HISS run on Sc3HfSn2C2 (11-20) surface (P3m1), 5.0 Å film (remark: doubtful: it includes the strain energy of another functional's geometry) finished: γ_surf = 1.85 J m⁻²
PET-MAD-S 1.6 (machine-learned potential) run on Rb2CdFCl3 (100) surface (Immm), 11.1 Å film finished: γ_surf = 0.31 J m⁻²
r2SCAN+rVV10 run on Hf2WGa2 (100) surface (P4/mbm), 13.8 Å film (remark: doubtful: it includes the strain energy of another functional's geometry) finished: γ_surf = 2.87 J m⁻²
DFT-r2SCAN run on Ca2CdAsBi (Cmc21), (110) surface, 8.6 Å film finished: γ_surf = 0.78 J m⁻²
r2SCAN+SOC run on Sc2AuGa3 (11-20) surface (P3m1), 4.3 Å film (remark: doubtful: it includes the strain energy of another functional's geometry) finished: γ_surf = 1.43 J m⁻²
DFT-r2SCAN run on CoAg2Al2 (I4mm), (100) surface, 11.8 Å film finished: γ_surf = 1.38 J m⁻²
r2SCAN-L run on Mg7Zn2Al2 (100) surface (C2/m), 10.6 Å film (remark: doubtful: it includes the strain energy of another functional's geometry) finished: γ_surf = 0.80 J m⁻²
DFT (LDA) run on Ti6GaN (11-20) surface (R-3), 11.5 Å film (remark: doubtful: it includes the strain energy of another functional's geometry) finished: γ_surf = 2.42 J m⁻²
DFT-r2SCAN run on Zn2TaN3 (100) surface (Cmc21), 4.9 Å film finished: γ_surf = 1.18 J m⁻²
DFT-PBEsol run on HfAgZn (I4mm), (110) surface, 10.8 Å film finished: γ_surf = 1.52 J m⁻²
DFT-HSE06 run on FrSnAs (10-10) surface (P63mc), 7.3 Å film (remark: doubtful: it includes the strain energy of another functional's geometry) finished: γ_surf = 0.38 J m⁻²
vdW-DF2 run on La3Ni4Ga2 (010) surface (C2/m), 8.4 Å film (remark: doubtful: it includes the strain energy of another functional's geometry) finished: γ_surf = 0.83 J m⁻²
DFT-PBEsol run on TiSiC2 (100) surface (P-4m2), 14.3 Å film finished: γ_surf = 2.08 J m⁻²
DFT-PBEsol run on Ni3AgAl4 (110) surface (P4/mmm), 4.1 Å film finished: γ_surf = 1.60 J m⁻²
r2SCAN+SOC run on LaRhGe (001) surface (C2/m), 10.4 Å film finished: γ_surf = 0.86 J m⁻²
DFT-PBEsol run on HfTiFeIr (110) surface (F-43m), 4.4 Å film finished: γ_surf = 2.09 J m⁻²